Q: What does r2SCAN give for a threefold-coordinated Ga atom with one dangling bond and three N neighbours, near the interface between SiO₂ and the polar faces of Al₀.₂₅Ga₀.₇₅N (0.6 Å into the Al0.25Ga0.75N from interface 1, the metal face, (0001), of Al0.25Ga0.75N against SiO2, total charge 0, reaction: among the atoms of Ga-H + HF, a step that breaks Ga-H and F-H and forms Al-F and H-H) (remark: one path at one site in one model; an end point may not be fully relaxed; the path dips below its start; not checked against measurements)?
A: The energy of the initial state relative to the neutral passivated site alone and HF in the gas is -0.69 eV.

Task: estimate the HISS result for a Si DB backed by three O atoms near the Si₀.₇₅Ge₀.₂₅(110)/SiO₂ interface, Si₀.₇₅Ge₀.₂₅ strained to Si (4.3 Å into the amorphous SiO2 from interface 2, total charge 0, reaction: Si-H + HF → Si-F + H2) (remark: one path at one site in one model; not checked against measurements).
Answer: energy of the initial state relative to the neutral passivated site alone and HF in the gas -0.23 eV, energy of the transition state relative to the neutral passivated site alone and HF in the gas 1.59 eV and reaction energy from separated reactants to separated products -1.32 eV